Computed values

Sr3Sc2Au2O5Se2 in I4/mmm by vdW-DF-C09 (remark: doubtful: it includes the strain energy of another functional's geometry) -> formation energy -2.59 eV per atom
CdCaO2 in R-3m, #166 by DFT-PBEsol -> formation energy -2.08 eV per atom
PtCo5 in Cmmm, #65 by SevenNet-0 (machine-learned potential) -> formation energy -0.02 eV per atom
GaIn2AsSb2 in P-4m2, #115 by DFT-PBEsol -> formation energy -0.11 eV per atom
VFeF6 in Fm-3m, #225 by DFT-PBEsol (remark: not the ground state) -> formation energy -2.49 eV per atom
ordered SiS0.5Se1.5 in C2, #5 by DFT (LDA) -> formation energy -0.47 eV per atom
zinc(II) oxide in P63mc, #186 by DFT-PBEsol -> formation energy -1.46 eV per atom [expt.: ZnO (hexagonal, P63mc): formation enthalpy -348 kJ/mol (293 K)]
Lu4Se3S3 in Pmc21 by DFT (r2SCAN) -> formation energy -2.13 eV per atom